Simulation summary

compound  space group  case  method  largest long-lived d-shell local moment in the paramagnetic state [μ_B]  largest instantaneous d-shell magnetic moment [μ_B]  mass enhancement m*/m
Ca₃Mo₂O₇  I4/mmm  keeping the Ca₃Mn₂O₇ lattice  PBEsol+DMFT  0.417  1.690  1.403